Calculated properties

Q: What does OFR2 give for a neutral missing ruthenium atom (V_Ru) in Ru2ScP2 (No. 139) (25-atom cell, from the pure elements) (remark: doubtful: it includes the strain energy of another functional's geometry)?
A: The formation energy is 1.37 eV.

Task: estimate the WC result for gallium replacing platinum (Ga_Pt) in cesium tetrachloroplatinate(II) (Cs2PtCl4) (No. 123) (1 in 4) (remark: doubtful: it includes the strain energy of another functional's geometry).
Answer: substitution energy -0.39 eV